compound & space group & method & remark & net magnetic moment [μB/atom] \\
\hline
BaAuBr & P-3m1 & r2SCAN+rVV10 & - & 0.0 \\
rhombohedral GdBiS$_3$ & R3c & r2SCAN+rVV10 & the magnetic order is undecided & 1.4 \\
tetragonal BaPd$_2$Cd$_4$ & P4$_2$/mnm & r²SCAN & - & 0.0 \\
orthorhombic Y$_2$Au & Pnma & r²SCAN & - & 0.0 \\
rhombohedral YInS$_2$ & R-3m & r²SCAN & - & 0.0 \\
orthorhombic ZrCuSi & Pnma & r²SCAN & - & 0.0 \\
hexagonal Cu$_3$S$_2$ & P6$_3$/mmc & r²SCAN & - & 0.0 \\
Nd2Zn3P4 & P63/mmc & r2SCANh & 4f moments left out & 0.0 \\
orthorhombic CaSn$_2$F$_6$ & Fmm2 & r2SCAN+rVV10 & - & 0.0 \\
orthorhombic Cs$_2$AgSb & Cmcm & r2SCAN+rVV10 & - & 0.0 \\
LuNiSi2 & Cmcm & r²SCAN & - & 0.0 \\
monoclinic In(SH)S & P2$_1$/m & r²SCAN & - & 0.0 \\
tetragonal Rb$_2$KScF$_6$ & I4/m & r²SCAN & - & 0.0 \\
Cs2LiTlF6 & C2/m & r²SCAN & - & 0.0 \\
cubic LiMnSb & F-43m & r2SCAN+rVV10 & - & 0.0 \\
Mg3ZnO4 & P4/mmm & r²SCAN & - & 0.0 \\